{"compound": "UNpGa", "space_group": "P1̄", "method": "r2SCAN meta-GGA", "uranium 6d occupation number per atom": 2.7, "centroid of the occupied U 6d PDOS (E_F = 0) [eV]": -2.68, "uranium 5f occupation number per atom": 3.0, "centroid of the occupied U 5f PDOS (E_F = 0) [eV]": -0.97, "neptunium 6d occupation number per atom": 2.5, "centroid of the occupied Np 6d PDOS (E_F = 0) [eV]": -2.41}
{"compound": "SbO(SO4)", "space_group": "P-1", "method": "r2SCAN meta-GGA", "oxygen 2p occupation number per atom": 4.9, "O 2p-band center vs. VBM (occupied states) [eV]": -3.95}
{"compound": "BaNdAgTe2Se", "space_group": "Cmcm", "method": "r2SCAN+rVV10 shifted to the HSE06 gap", "a-axis refractive index at 589 nm": 3.24, "RI at 589 nm (along b)": 3.20, "n (E ∥ c, λ = 589 nm)": 3.06}
{"compound": "Ti3PdAl2C", "space_group": "Fd-3m", "method": "r2SCAN meta-GGA", "σ_abs/V for a small spherical nanoparticle in water at λ = 400–700 nm [μm²/μm³]": 16, "σ_abs/V for a small spherical nanoparticle in water at λ = 700–1350 nm [μm²/μm³]": 5.2}
{"compound": "CaLa₂Ni₆", "space_group": "P6/mmm", "method": "r2SCAN meta-GGA", "compression modulus [GPa]": 89}
{"compound": "Ca₅Cu₂In", "space_group": "I4/mcm", "method": "r2SCAN meta-GGA", "N(E_F) [per eV per atom]": 0.55}
{"compound": "PaSnS4", "space_group": "C2/m", "method": "r2SCAN+rVV10", "ΔE_f [eV per atom]": -1.1}
{"compound": "BaMgS₂", "space_group": "Cmcm", "method": "r2SCAN+rVV10", "mean Bader atomic volume of barium [Å³]": 26.7, "mean Bader atomic volume of magnesium [Å³]": 6.1, "mean Bader atomic volume of sulfur [Å³]": 35.6}
{"compound": "ScAuZn₂", "space_group": "F4̄3m", "method": "r2SCAN meta-GGA", "compression modulus [GPa]": 108}
{"compound": "AgZnAsO₄", "space_group": "I4̄", "method": "r2SCAN meta-GGA", "m_n* parallel to the (001) plane [m₀]": 0.36, "effective electron mass in the c direction [m₀]": 0.38}
{"compound": "Ca₃Rh₂Sn₇", "space_group": "Cmmm", "method": "r2SCAN meta-GGA", "density of states at the Fermi level with spin-orbit coupling [per eV per atom]": 0.47}
{"compound": "Ca₂Ir₄ZnSi₃", "space_group": "P4̄m2", "method": "r2SCAN meta-GGA", "density of states at the Fermi level with spin-orbit coupling [per eV per atom]": 0.32, "atomisation energy per atom including spin-orbit effects [eV per atom]": 5.37}
{"compound": "Pb₂CdUO₈", "space_group": "Cmmm", "method": "r2SCAN meta-GGA", "electron density-of-states effective mass [m₀]": 3.5, "effective conduction band density of states (300 K) [per cm³]": 1.6e+20, "CB1–CB2 separation [eV]": 0.36, "effective mass of holes [m₀]": 1.7, "hole DOS mass m_dh [m₀]": 1.8, "valence-band effective DOS at room temperature [per cm³]": 5.9e+19}
{"compound": "AgGe4Te5", "space_group": "I4/mmm", "method": "r2SCAN+rVV10", "density [g/cm³]": 6.73}
{"compound": "Sc₂BiSe", "space_group": "R3̄m", "method": "r2SCAN meta-GGA", "R(450 nm) [%]": 42, "R(550 nm) [%]": 40, "R(633 nm) [%]": 38, "R(650 nm) [%]": 38}
{"compound": "ZrTiW₄", "space_group": "F4̄3m", "method": "r2SCAN meta-GGA", "shear modulus [GPa]": 93.7, "modulus of elasticity [GPa]": 247, "lateral contraction ratio ν": 0.32, "density [g/cm³]": 13.5, "bulk modulus under hydrostatic loading [GPa]": 224, "universal anisotropy index A^U": 0.12}
{"compound": "K₂MnCl₂F₂", "space_group": "I4/mmm", "method": "r2SCAN+U", "potassium 3p occupation number per atom": 6.0, "K 3p-band center vs. VBM (occupied states) [eV]": -11.91, "manganese 3d occupation number per atom": 5.2, "Mn 3d-band center vs. VBM (occupied states) [eV]": -2.02, "chlorine 3p occupation number per atom": 5.7, "Cl 3p-band center vs. VBM (occupied states) [eV]": -1.88}
{"compound": "Mn₃O₄", "space_group": "I4₁/a", "method": "r2SCAN+U", "C11 [GPa]": 224, "C12 [GPa]": 107, "C13 [GPa]": 141, "C33 [GPa]": 218, "C44 [GPa]": 74.3, "C66 [GPa]": 36.6}
{"compound": "CaFe₂I₈", "space_group": "C2/m", "method": "r2SCAN+U+rVV10", "minimum Fe–I interatomic distance [angstrom]": 2.51, "minimum Ca–I interatomic distance [angstrom]": 3.11}
{"compound": "Zr₂Co₃Ga₅", "space_group": "Ibam", "method": "r2SCAN meta-GGA", "gallium 4p occupation number per atom": 2.3, "centroid of the occupied Ga 4p PDOS (E_F = 0) [eV]": -3.56}
{"compound": "HoNi₄Cd", "space_group": "F4̄3m", "method": "r2SCAN meta-GGA", "ΔE_f [eV per atom]": -0.3}
{"compound": "NaPa2WO8", "space_group": "Cmmm", "method": "r2SCAN meta-GGA", "electron effective mass along b [m₀]": 3.9, "electron effective mass m_e* along the a direction [m₀]": 5.3, "effective electron mass in the c direction [m₀]": 44}
{"compound": "Au₂P₂Se₆", "space_group": "C2/m", "method": "r2SCAN+rVV10", "shear modulus [GPa]": 11.3, "modulus of elasticity [GPa]": 29.5, "lateral contraction ratio ν": 0.30, "density [g/cm³]": 6.25, "bulk modulus under hydrostatic loading [GPa]": 20.7, "universal anisotropy index A^U": 4.8}
{"compound": "La₆As₅S", "space_group": "C2/m", "method": "r2SCAN+rVV10", "remark": "metallic, and in good metals electrons carry most of the heat", "Pugh's ratio B/G": 1.65, "longitudinal sound velocity [km s⁻¹]": 4.74, "shear sound velocity [km s⁻¹]": 2.75, "average sound velocity [km s⁻¹]": 3.05, "θ_Debye [K]": 296, "glass limit of κ_lat [W m⁻¹ K⁻¹]": 0.61}
{"compound": "Mg₃MnAu₁₂", "space_group": "P4/mmm", "method": "r2SCAN meta-GGA", "manganese 3d occupation number per atom": 5.4, "centroid of the occupied Mn 3d PDOS (E_F = 0) [eV]": -3.82, "gold 5d occupation number per atom": 9.8, "centroid of the occupied Au 5d PDOS (E_F = 0) [eV]": -4.82}
{"compound": "CaAu₃Ge", "space_group": "I4mm", "method": "r2SCAN meta-GGA", "minimum Au–Ge interatomic distance [angstrom]": 2.43, "minimum Ca–Au interatomic distance [angstrom]": 3.32}
{"compound": "Sc₂GeS", "space_group": "R3̄m", "method": "r2SCAN meta-GGA", "resistivity–mean free path product along the worst axis [×10⁻¹⁶ Ω m²]": 43.7}
{"compound": "Au₇In₂Bi", "space_group": "Cmmm", "method": "r2SCAN meta-GGA", "σ_abs/V for a small spherical nanoparticle in water at λ = 400–700 nm [μm²/μm³]": 17, "σ_abs/V for a small spherical nanoparticle in water at λ = 700–1350 nm [μm²/μm³]": 3.0}
{"compound": "Np(BH₄)₄", "space_group": "P4₂/nmc", "method": "r2SCAN+rVV10 shifted to the HSE06 gap", "refractive index for 589 nm light polarised normal to the c axis": 1.63, "n (E ∥ c, λ = 589 nm)": 1.64}
{"compound": "SrPd₂As", "space_group": "Pnma", "method": "r2SCAN meta-GGA", "mean Bader atomic volume of strontium [Å³]": 17.7, "mean Bader atomic volume of palladium [Å³]": 21.1, "mean Bader atomic volume of arsenic [Å³]": 20.1}
{"compound": "Ti5AlSb2", "space_group": "I4/mcm", "method": "r2SCAN meta-GGA", "CIELAB lightness L*": 73, "a* (CIELAB colour)": 3, "yellowness (b*)": 3, "CIELAB chroma C*": 5}
{"compound": "SrPb₂CrCl₈", "space_group": "P2/m", "method": "r2SCAN+U+rVV10", "effective hole mass along the crystallographic c axis [m₀]": 3.1}